* zinc-blende GaP (F-43m), vacancy of Ga next to interstitial H, charge 0, spin 1, about C3v symmetry, nucleus: Ga with 4 P at 2.36 Å, 4.6 Å from the atom with the most spin, mean of 3 alike: r²SCAN on HSE06 geometries spin density integrated over the atom's Voronoi cell -0.002 electrons
* (111)-oriented germanium passivated with one hydrogen atom on each topmost atom, ordered monolayer of the alkyne C8H6 (Ge-H* + R-C≡CH → Ge-CH=CHR*, R = phenyl), molecular coverage 4.81 nm⁻², 2 per periodic cell: r²SCAN+rVV10 on rev-vdW-DF2 geometries (remark: not checked against measurements) ΔE_rxn per molecule (vs uncoated surface + gas, negative if favourable) -2.36 eV
* amorphous oxide with a metal composition of In:Ga:Zn = 1:3:2, Ga atom (bonded to 4 O; 3.24 Å from the defect) at an O vacancy with one H 2.1 Å away (charge -1; as H on metal; the missing O was bonded to 1 In, 1 Ga and 1 Zn; the metals nearest to the vacant site are Zn at 1.5 Å, Ga at 1.6 Å, In at 2.4 Å, Ga at 3.1 Å and Zn at 3.3 Å): LAK on r²SCAN geometries (remark: such values missed their lab check; a learned potential made the glass; the structure isn't a minimum in HSE06; metals trap two of the electrons, and in HSE06 such forms are almost never as stable as charge +1) ⁷¹Ga quadrupolar coupling constant C_Q -19.8 MHz
* MgZnO2 (Pmc21) with 6.25% of the Mg sites occupied by Nb (1.3×10²¹ cm⁻³), long-range-ordered alloy, regularly spaced neutral dopants, constrained to the pristine r2SCAN cell: r2SCAN meta-GGA (remark: not checked against measurements) SOC-induced change in EF − E_CBM (undoped host, rigid-band approximation, same electron concentration) 0.000 eV
* sphalerite (ZnS), interstitial Cl diffusion, path: the lowest for long-range travel, charge +1: r2SCAN meta-GGA (remark: a rival form or path lies close; not checked against measurements) migration volume (positive if pressure raises the barrier) -1.0 Å^3, lowest slope of migration energy vs. tensile biaxial strain in the (001) plane among hop orientations -27 meV/%, biaxial strain sensitivity of the activation energy for migration, (001) plane, tension positive, signed maximum over orientations 65 meV/%, minimum strain derivative of the migration barrier over orientations, uniaxial stress along [110] (tensile strain positive) -14 meV/%, max. dE_m/dε over orientations (uniaxial stress ∥ [110], tensile ε > 0) 36 meV/%
* amorphous oxide with a metal composition of In:Ga:Zn = 5:1:6, O atom (bonded to 2 In and 1 Zn; to 3 In and 1 Zn without the defect; 3.10 Å from the defect) at an O vacancy with one H 2.0 Å away (charge -1; as H on metal; the missing O was bonded to 1 In, 1 Ga and 1 Zn; the metals nearest to the vacant site are Zn at 1.6 Å, Ga at 1.7 Å, In at 2.3 Å, Zn at 3.4 Å and In at 3.4 Å): LAK on r²SCAN geometries (remark: such values missed their lab check; a learned potential made the glass; it may ionize in a larger cell; metals trap two of the electrons, and in HSE06 such forms are almost never as stable as charge +1) oxygen-17 quadrupolar coupling C_Q 3.74 MHz
* amorphous indium zinc oxide with an atomic In:Zn ratio of 1:1, In atom (bonded to 5 O; 2.74 Å from the defect) at interstitial H (charge +1; as a hydroxyl; nearest metals In at 2.4 Å, Zn at 2.4 Å, In at 2.7 Å, Zn at 2.7 Å and In at 2.7 Å): LAK on r²SCAN geometries (remark: such values missed their lab check, which had only other elements; a learned potential made the glass) C_Q(¹¹⁵In) 198 MHz
* an extra W atom in amorphous TiO2, Fermi level at mid-gap: HSE06 on r²SCAN geometries (remark: not checked against measurements; a learned potential made the glass) q of the most stable charge state 6 e
* m-HfO2(001)/a-SiO2 heterostructure, Hf atom (bonded to 6 O at 2.03 to 2.15 Å; 2.3 Å from the defect's centre; 6.2 Å into the monoclinic HfO2 from the other interface) at an O vacancy (charge +2; 5.9 Å into the monoclinic HfO2 from the interface) in a stack: HSE06 ΔSCF (remark: atoms' shifts narrowly missed their lab check; one small model of the interface; the frozen core made Hf's shifts 21% too large in test molecules) Hf 4f BE shift vs. the same atom without the defect 0.51 eV
* single Mo adatom at a square-microfacet (A-type) step on the Mg(0001) surface: r²SCAN+rVV10 (remark: this method missed its lab check on metal adatoms; the adatom is metastable, as it's lower once it enters or rearranges the surface) adsorption energy at the base of the step, with respect to an isolated atom (negative means binding) -2.604 eV
* the reaction Ru(cyclo[CH2CHCHCHCHCH])(cymene)* → Ru(cymene)* + cyclo[CH2CHCHCHCHCH]* on Ru(10-11), cymene: p-cymene: harmonic transition-state theory on r²SCAN+rVV10//rev-vdW-DF2 (remark: the same calculation in rev-vdW-DF2 missed its lab check on barriers; only an estimate, as no saddle converged) base-10 logarithm of the per-site reverse rate constant in s⁻¹ at 300 °C and unit coverages 7.8
* α-cristobalite SiO2(101) surface with 4.9 single silanol groups per nm², band of the Si-O stretch of OH bonded to Si (mixed with the motion of the slab's own bonds; the highest in wavenumber of 3 such; one mode per cell) at the reacting site after the step O-H* + SiPh(OMe)3 → O-SiPh(OMe)2* + MeOH, cell area 1.6 nm²: DFT (PBEsol) (remark: not checked against measurements; another conformer than in r2SCAN+rVV10; the product may have lower forms) IIR per cell (E ⊥ surface) 15 km/mol
* tetragonal SrTiO3 (I4/mcm, #140), Ti-site Au, charge 0, spin 1/2, about C1 symmetry, nucleus: O with 1 Au at 1.98 Å, 1 Ti at 2.00 Å and 3 Sr at 2.59 to 2.84 Å, 1.98 Å from the atom with the most spin, mean of 2 alike: HSE06 hybrid DFT (remark: this charge is never the stable one; some of the distortion may be the host's own) oxygen-17 hyperfine interaction tensor eigenvalue closest to zero -7.43 MHz, ¹⁷O principal hyperfine coupling constant (middle by magnitude) -7.48 MHz, principal component of A(¹⁷O) with the largest absolute value -22.2 MHz, core-polarization contribution to the ¹⁷O isotropic hyperfine coupling constant 3.51 MHz
* reaction Si(OH)3-OSn(OH)3 + H2O (aqueous Si–O cleavage, Sn silicate cluster model), associative reaction in pure water with 3 more waters included explicitly: r²SCAN-D4/SMD//B3LYP-D4 (remark: this method missed its lab check; in ωB97M-V/SMD it lies below a neighboring minimum, so is no barrier from that side; includes the metal's uptake of water; the metal may hold too few waters; forms with a further bridge, which can be much lower, were left out) ΔG_TS1 relative to the sum of the isolated reactants (Si–O bond making, T = 25 °C) 10.3 kJ/mol
* elementary step SiH2Cl2* → SiHCl2* + H* on the Co/Si-terminated CoSi(100) surface precovered by 2.6 acac nm⁻², 1.56 nm² cell, acac: acetylacetonate: RPBE//rev-vdW-DF2 (remark: it may split as it lands; the reactant is unbound in this method, so this means little) forward activation barrier from the adsorbed reactant 1.11 eV
* amorphous indium zinc oxide with an atomic In:Zn ratio of 5:1, In atom (bonded to 5 O; 3.84 Å from the defect) at an O vacancy holding one H (charge +1; as H on metal; the missing O was bonded to 1 In and 2 Zn; nearest metals Zn at 1.8 Å, Zn at 1.9 Å, In at 2.0 Å, In at 3.2 Å and In at 3.7 Å): r2SCAN meta-GGA (remark: such values missed their lab check, which had only other elements; a learned potential made the glass) C_Q(¹¹⁵In) 191 MHz, EFG asymmetry parameter η 0.44